Computed values

dissociation step *Hf(NH3)I3 → *HfI3 + *NH3 on the (100) facet of HfN terminated by both Hf and N by optB88-vdW//rev-vdW-DF2 (remark: this method puts whole depositions too far uphill) → reaction energy (each species adsorbed separately) 0.03 eV
5-ML WSe2 with AbA/CaC/AcA/CaC/AbA interlayer registry, sites lettered from the bottom, anions in capitals by rev-vdW-DF2 (remark: not checked against measurements; sensitive to the choice of valence shells) → interlayer binding energy (per interface) 22.78 meV/Å²
AlH(CH3)2(ads) → Al(CH3)2(ads) + H(ads) on RuAl(100) (Al termination, Cl precoverage 5.6 nm⁻²), 1.07 nm² cell by RPBE//rev-vdW-DF2 (remark: the barrier may be too high, as the path starts above the reactants' lowest state; the search may have missed a lower arrangement of the layer) → activation barrier from the adsorbed reactant 0.83 eV, reverse activation barrier from the separately adsorbed products 0.96 eV, energy of the transition state relative to the gas-phase reactant -0.19 eV, energy of the transition state less that on the clean surface, both relative to the gas 0.10 eV
amorphous indium gallium zinc oxide with an atomic ratio of In:Ga:Zn = 1:2:1, Zn atom (bonded to 4 O; 3.94 Å from the defect) at an O vacancy holding one H (charge +1; as H on metal; the missing O was bonded to 2 In and 1 Ga; nearest metals Ga at 1.9 Å, In at 2.3 Å, In at 2.3 Å, Zn at 3.0 Å and In at 3.7 Å) by HSE06 on r²SCAN geometries (remark: such values missed their lab check; a learned potential made the glass) → quadrupole coupling C_Q of ⁶⁷Zn 13.4 MHz